Simulation summary

| crystal | case | functional | remark | ¹⁷O quadrupolar coupling constant C_Q [MHz] |
|---|---|---|---|---|
| reduced-density amorphous InGaZnO$_4$ (ρ = 5.24 g cm⁻³) | O atom (bonded to 1 In, 1 Ga and 1 Zn; 2.86 Å from the defect) at an O vacancy holding one H (charge -1; as H on metal; the missing O was bonded to 2 Ga and 1 Zn; nearest metals Ga at 1.7 Å, Ga at 1.8 Å, Zn at 3.1 Å, Zn at 3.3 Å and In at 3.4 Å) | LAK on r2SCAN geometries | such values missed their lab check; a learned potential made the glass; metals trap two of the electrons, and in HSE06 such forms are almost never as stable as charge +1 | 4.54 |